DFT results

Au1 Ni2 Sn1 [Fm-3m], Ni_{Sn}×, 32-atom cell, chemical potentials of the pure elements by MACE-MPA-0 (machine-learned potential) -> formation energy E_f 1.39 eV
rock-salt CaSe [Fm-3m], (001) surface, 17.9 Å film by BLYP -> ionization energy 4.58 eV
WC-type NbN(11-20), thickness t = 5.8 Å by LDA -> surface energy 3.36 J/m^2
Al2 As1 Sb1(11-20) [R3m], thickness t = 18.7 Å by LDA -> mean nearest-neighbor separation 2.485 Å, slab thickness between the outermost nuclei 17.54 Å, separation of the closest pair of atoms 2.409 Å
Nb2CN [Imm2], (100) surface, 4.5 Å film by SevenNet-0 (machine-learned potential) -> surface energy 2.01 J/m^2
Ge1 Si1 [P3m1], Ge_{Si}×, 36-atom host supercell, Si-rich regime by PBE (remark: doubtful: it includes the strain energy of another functional's geometry) -> formation energy E_f -0.08 eV
PtNiSi2 [Pmn21] by PBEsol -> heat of formation -0.65 eV/atom
Cl3 P1 Y2 [P4/mmm], S_{P}, 1-in-4 replacement by r2SCAN -> energy of substitution -2.25 eV